With r2SCAN, we obtain for tetragonal Zn4Cu15Si [No. 123] a volume-normalised absorption cross-section of a small spherical particle in water over 400–700 nm of 27 μm²/μm³ and a volume-normalised absorption cross-section of a small spherical particle in water over 700–1350 nm of 1.1 μm²/μm³.

Calculations on tetragonal Ru2HoGe2 [No. 139] with r2SCAN yield a volume-normalised absorption cross-section of a small spherical particle in water over 400–700 nm of 17 μm²/μm³ and a volume-normalised absorption cross-section of a small spherical particle in water over 700–1350 nm of 8.2 μm²/μm³.

With r2SCAN, we obtain for Mn3Al [Pmmm] a volume-normalised absorption cross-section of a small spherical particle in water over 400–700 nm of 14 μm²/μm³ and a volume-normalised absorption cross-section of a small spherical particle in water over 700–1350 nm of 3.7 μm²/μm³.

With r2SCAN, we obtain for Fe3C [P6322] a volume-normalised absorption cross-section of a small spherical particle in water over 400–700 nm of 14 μm²/μm³ and a volume-normalised absorption cross-section of a small spherical particle in water over 700–1350 nm of 5.2 μm²/μm³.